DFT results

1. ZnTe (zinc telluride) (P6422), point defect Re_Zn, 1 in 12: rVV10 cell spin magnetic moment 1 μ_B, maximum atom-resolved spin moment 0.756 μ_B
2. wurtzite InSb (P63mc), Te substituting for In, 25% Te: r2SCAN meta-GGA lattice parameter along the a axis 4.695 Å, lattice constant c 7.945 Å, average of the 4 shortest interatomic distances from the doping site 3.042 Å, relative variation of the volume per atom 7.677 %